rhombohedral W4N8H7 (space group R3m, #160) by r²SCAN, from the optical spectrum -> conduction-electron plasma energy 2.02 eV
tetragonal Pb3TlCa4 (space group I4/mmm, #139) by r²SCAN, from the optical spectrum -> conduction-electron plasma energy 4.99 eV